- alpha-quartz silicon(IV) oxide (P3221, trigonal), P substitutional on Si paired with a Mg substitutional on Si (P_Si–Mg_Si), charge 0, spin 1/2, about C1 symmetry, nucleus: Si with 4 O at 1.60 to 1.65 Å, 1.65 Å from the atom with the most spin: r²SCAN on HSE06 geometries (remark: HSE06, which gave the structure, may spread the hole too far; the isotropic part lacks core polarization) isotropic ²⁹Si hyperfine coupling a 30.7 MHz, axial ²⁹Si hyperfine coupling b (A∥ = a + 2b) -0.73 MHz